{"compound": "Hf4CN", "space_group": "I4_1md", "system": "oxygen on the nitrogen site, substituted fraction x = 1/6", "method": "MACE-MPA-0 (machine-learned potential)", "energy of substitution [eV]": -1.8}
{"compound": "Ga6P2AsSb3", "space_group": "P3m1", "system": "germanium on the antimony site (site 2 of 3), substituted fraction x = 1/9", "method": "TPSS", "remark": "doubtful: it includes the strain energy of another functional's geometry", "energy of substitution [eV]": 0.2}
{"compound": "lanthanum titanium oxide La4Ti3O12", "space_group": "R-3", "system": "scandium on the titanium site (site 2 of 2), substituted fraction x = 1/6", "method": "PET-OMat-S (machine-learned potential)", "energy of substitution [eV]": 1.1}
{"compound": "Ag4HgGe2S7", "space_group": "Cc", "system": "Si substituting for Ge (site 1 of 2), 1 in 4", "method": "GAM", "remark": "doubtful: it includes the strain energy of another functional's geometry", "energy of substitution [eV]": -0.8}